SrCaBr4 (P2/m, #10) / r2SCAN+rVV10 / formation energy: -2.3 eV/atom
Ta3Mn4Al (P4/mmm) / r²SCAN / states at Fermi level with spin-orbit coupling: 0.38 per eV per atom / cohesive energy with spin-orbit coupling: 5.01 eV/atom
Y2Co3Al (P6_3/mmc, #194) / r²SCAN / field gradient Vzz (Al): -0.29 ×10²¹ V/m² / field gradient's asymmetry (Al): 0.00 / quadrupole coupling size (Al): 1.04 MHz / highest NQR line (Al): 0.312 MHz
NiAu2Bi4 (R-3m, #166) / r2SCAN+rVV10 / mean Bader basin volume (Ni): 13.9 Å³ / mean Bader basin volume (Au): 24.4 Å³ / mean Bader basin volume (Bi): 27.6 Å³